We ran HSE06 on an O vacancy with added 2 H near the interface of orthorhombic Hf0.5Zr0.5O2(100) on amorphous SiO2 (0.3 Å into the orthorhombic Hf0.5Zr0.5O2 from interface 1) (remark: one site in one model) and found that its net magnetic moment (spin only) in charge state +1 is 1 Bohr magnetons and its highest Hirshfeld atomic spin density, on Zr, q = +1 is 0.70 Bohr magnetons.
We ran HSE06 on oxygen vacancy (V_O) in the vicinity of the Al2O3/GaN(0001) interface (4.8 Å into the amorphous Al2O3 from interface 1, the Ga face, (0001), of GaN against Al2O3, at a site bonded to 3 Al) (remark: one site in one model) and found that its net magnetic moment (spin only) in charge state 0 is 0.00 Bohr magnetons and its shortest Al···Al separation across the vacancy, charge state 0 is 2.65 Å.
We ran HSE06 on near-interfacial O_i defect in a SiO2/Si3N4 stack (2.4 Å into the amorphous Si3N4 from interface 1, bonded to 2 Si at charge 0, bonded to 2 Si at charge -2) (remark: one site in one model) and found that its net magnetic moment (spin only) in charge state -2 is 0.00 Bohr magnetons, its O–Si bond length, the shortest bond of the O atom, in charge state -2 is 1.609 Å and its IAO partial charge on O (charge state -2) is -0.93 e.
When a Si monovacancy near the interface between HfO2 and Si(001) (1.7 Å into the Si from interface 1, the upper (001) face of Si against HfO2, at a site bonded to 4 Si) is calculated with HSE06 (remark: one site in one model), the net magnetic moment (spin only) in charge state -1 is 1 Bohr magnetons, the shortest Si···Si separation across the vacancy, charge state -1 is 2.61 Å and the highest Hirshfeld atomic spin density, on Si, q = -1 is 0.43 Bohr magnetons.